Calculated properties

HSE06 on r2SCAN+rVV10 geometries predicts that an m-ZrO2 (-111) slab in vacuum (P21/c, 2 cation layers) (4 O removed per 44 Å² of each surface, with 2 F added in place of each) (remark: not checked against measurements; it may have no barrier to the lower form; only metastable; the k-mesh can miss a band edge) has an electron affinity from the bulk band edge for the surface with the higher vacuum level of 5.44 eV and an EA (bulk band edge, lower-vacuum-level surface) of 5.36 eV.
HSE06 on r2SCAN+rVV10 geometries gives an m-Hf0.5Zr0.5O2 (010) slab in vacuum (P21/c, 6 cation layers) (clean slab, biaxial strain ε = -1.5%, Hf planes alternating with Zr planes) (remark: not checked against measurements; the k-mesh can miss a band edge) an electron affinity from the bulk band edge for the surface with the higher vacuum level of 3.58 eV and an EA (bulk band edge, lower-vacuum-level surface) of 3.55 eV.
r2SCAN+rVV10 gives an unsupported 4-cation-layer (110) slab cleaved from ferroelectric o-HfO2 (Pca21) (without surface passivation, polar axis along [001]) (remark: not checked against measurements; the k-mesh can miss a band edge) an E_vac − E_CBM(bulk) averaged over both faces of 1.24 eV.